Computed values

| crystal | space group | system | method | remark | result |
|---|---|---|---|---|---|
| α-quartz SiO₂ | P3₂21, #154 | O vacancy (V_O), charge +1, spin 1/2, about C1 symmetry, nucleus: Si with 4 O at 1.58 to 1.82 Å, part of the defect, 4.45 Å from the atom with the most spin | DD-PBE0 on HSE06 geometries | this charge is never the stable one; the isotropic part lacks core polarization | ²⁹Si a_iso 0.20 MHz; ²⁹Si dipolar hyperfine coupling T (A∥ = a_iso + 2T) -0.27 MHz |
| In-Zn-O in the amorphous phase (In:Zn at. ratio 5:1) | - | O atom (bonded to 3 In and 1 Zn; 3.67 Å from the defect) at an O vacancy (charge +2; the missing O was bonded to 4 In and 1 Zn; nearest metals Zn at 2.2 Å, In at 2.5 Å, In at 2.6 Å, In at 2.7 Å and In at 2.8 Å) | LAK on r²SCAN geometries | such values missed their lab check; a learned potential made the glass | ¹⁷O C_Q -2.91 MHz |
| In-Zn-O in the amorphous phase (In:Zn at. ratio 1:3) | - | Zn atom (bonded to 4 O at 1.93 to 1.98 Å), quenched structure 4, no defects | r²SCAN with semicore states | such values missed their lab check; a learned potential made the glass | ⁶⁷Zn quadrupolar coupling constant C_Q 17.4 MHz |
| SiO₂/strained-Si₀.₅Ge₀.₅(001) (in-plane lattice constant of Si) | - | Si atom (bonded to 2 Si at 2.35 Å and 2 Ge at 2.38 Å; 9.1 Å into the Si0.5Ge0.5 from the interface) in a stack | HSE06 ΔSCF | atoms' shifts narrowly missed their lab check; one small model of the interface; the alloy is an ordered stand-in; the frozen core made Si's shifts 12% too large in test molecules | Si 2p core-level shift with respect to the mean binding energy in the Si₀.₅Ge₀.₅ interior 0.00 eV |